Calculations on cubic KNaSbNbO₆ [F4̄3m, No. 216] with DFT (PBE) (remark: doubtful: the cell and its end members may not have kept one structure) yield an energy of mixing ΔE_mix (reference states: K₂SbNbO₆ and Na₂SbNbO₆, both in space group Fm3̄m) of 2.843 meV atom⁻¹.